{"formula": "LiTiP2O7", "sg": "P21", "case": "Ge substituting for P (site 2 of 2), 1 in 8", "xc": "mBEEF", "remark": "doubtful: it includes the strain energy of another functional's geometry", "substitution energy [eV]": 1.9}
{"formula": "Cd6STe5", "sg": "P3m1", "case": "substitutional gallium on the cadmium site (GaCd) (site 4 of 6), 1 in 18", "xc": "r2SCAN+D3(BJ)-ATM", "remark": "doubtful: it includes the strain energy of another functional's geometry", "substitution energy [eV]": 1.1}
{"formula": "W5Al2C3", "sg": "R-3m", "case": "substitutional molybdenum on the tungsten site (MoW) (site 3 of 3), 1 in 20", "xc": "HSE06", "remark": "doubtful: the cells may differ in a second way, such as a distortion that only some of them made, so their differences needn't come from the stated change", "substitution energy [eV]": -0.9}
{"formula": "RuPdAs", "sg": "F-43m", "case": "Ge substituting for As, 1 in 16", "xc": "PET-MAD-S 1.6 (machine-learned potential)", "substitution energy [eV]": 0.1}
{"formula": "InAl6Sb7", "sg": "R3m", "case": "Hg substituting for In, 1 in 4", "xc": "HSE06", "remark": "doubtful: it includes the strain energy of another functional's geometry", "substitution energy [eV]": 0.9}
{"formula": "SrVSi2O7", "sg": "Cmcm", "case": "substitutional nitrogen on the oxygen site (N_O) (site 4 of 4), 1 in 28", "xc": "HSE06", "substitution energy [eV]": 4.2}
{"formula": "Mn3Al10", "sg": "P6_3/mmc", "case": "substitutional gallium on the aluminum site (GaAl) (13-fold site), 1 in 20", "xc": "r²SCAN", "substitution energy [eV]": 0.3}
{"formula": "Zr2Ta2MoC5", "sg": "Imm2", "case": "Ge substituting for C (site 2 of 5), 1 in 15", "xc": "PBEsol", "remark": "doubtful: it relaxed to a cell whose proportions differ from the given one's by over 8%", "substitution energy [eV]": 2.2}
{"formula": "Co2AlSi2", "sg": "P-3m1", "case": "substitutional palladium on the aluminum site (PdAl), 1 in 6", "xc": "PBEsol", "remark": "doubtful", "substitution energy [eV]": 1.7}
{"formula": "SnGe2Si3N8", "sg": "Imm2", "case": "substitutional phosphorus on the nitrogen site (PN) (next to 2 Ge and 2 Si), 1 in 16", "xc": "LDA", "remark": "doubtful: it includes the strain energy of another functional's geometry", "substitution energy [eV]": 3.9}
{"formula": "In4Ga4SSe7", "sg": "Cm", "case": "substitutional iron on the gallium site (FeGa) (site 1 of 4), 1 in 8", "xc": "r2SCAN+D3(BJ)", "substitution energy [eV]": 1.6}
{"formula": "RbICl6", "sg": "C2/m", "case": "substitutional bromine on the chlorine site (BrCl) (site 1 of 2), 1 in 24", "xc": "SCAN+rVV10", "remark": "doubtful: it includes the strain energy of another functional's geometry", "substitution energy [eV]": 0.3}
{"formula": "MgBeSe2", "sg": "Cm", "case": "substitutional arsenic on the selenium site (AsSe) (next to 1 Be), 1 in 24", "xc": "PBEsol", "substitution energy [eV]": 2.6}
{"formula": "Au4Ga3Sb3", "sg": "P3m1", "case": "substitutional indium on the gold site (InAu) (site 3 of 4), 1 in 12", "xc": "optPBE-vdW", "remark": "doubtful: it includes the strain energy of another functional's geometry", "substitution energy [eV]": 0.7}
{"formula": "UIr2Si2", "sg": "I4/mmm", "case": "substitutional strontium on the uranium site (SrU), 1 in 6", "xc": "r²SCAN", "remark": "doubtful: it includes the strain energy of another functional's geometry", "substitution energy [eV]": 0.2}
{"formula": "BiAs3S6", "sg": "P21/m", "case": "Te substituting for S (site 1 of 6), 1 in 24", "xc": "rVV10", "substitution energy [eV]": 0.4}